Calculated properties

Formula  Space group  System  Method  Remark  Result
2H-MoS2  P63/mmc  O on S's site next to a vacancy of Mo, 2H polytype, at the measured lattice, charge -2, C1 symmetry  HSE06  the structure may be metastable in r2SCAN  length of the shortest O–Mo bond at the defect center 1.887 Å
fluorinated anatase TiO2 (101), terminal F density 5.2 nm⁻², bridging F density 5.2 nm⁻²  -  O atom (in Cl2MoO2; bonded to Mo, and to 2 Ti of the surface) of reacted MoO2Cl2 (turned into Cl2FMoO2 (with F from the slab, on F and Ti)), coverage 0.86 per nm²  r2SCAN+rVV10  other products may be lower  internuclear distance of the oxygen-molybdenum bond 2.04 Å; d_min(O_ads–Ti_surf) 1.94 Å; d_max(O–Ti) to the surface 2.00 Å; height h above the top non-H atom of the adsorbate-free slab -1.0 Å